DFT results

## rhombohedral TaVMo2O11 (R3m), 2D slab, 1 layer
vdW-DF-C09 results
energy of formation: -2.28 eV/atom